First-principles data

DFT (r2SCAN) predicts that La2Rh3IrGa4 [P-4m2] has an energy of formation of -0.88 eV per atom.
r2SCAN+rVV10 gives triclinic Cl3HPb [P-1] an energy of formation of -1.06 eV per atom.
DFT (r2SCAN) gives TiTaGeC [P63mc] an energy of formation of -0.73 eV per atom.
DFT (r2SCAN) predicts that hexagonal Al6HfSc2 [P6/mmm] has an energy of formation of -0.47 eV per atom.
DFT (r2SCAN) gives ScCu2Zn [Fm-3m] an energy of formation of -0.26 eV per atom.
DFT (r2SCAN) gives monoclinic Ce3N6NdPm2 [C2/m] an energy of formation of -1.69 eV per atom.
DFT (r2SCAN) predicts that Zr2PtAl [Amm2] has an energy of formation of -0.80 eV per atom.
DFT (r2SCAN) gives rhombohedral CaLa2Zn9 [R-3m] an energy of formation of -0.29 eV per atom.